Simulation summary

FeNi6Ge (iron nickel germanide) in P4/mmm, #123, neutral Ge-on-Ni antisite defect (next to 4 Ge and 8 Ni), simulation box of 32 atoms by vdW-DF2 => average DOS within approximately ±0.4 eV of the Fermi level 0.841 states/eV per atom, electron spin polarization in an energy window around EF -36.13 %, total spin moment ms of the cell 18.76 Bohr magnetons, maximum local spin moment 2.786 Bohr magnetons
intermetallic La3Pt3Bi4 in I-43d, #220, Hf atom occupying a La lattice site, with 16.7% hafnium by rVV10 => average DOS within approximately ±0.4 eV of the Fermi level 0.728 states/eV per atom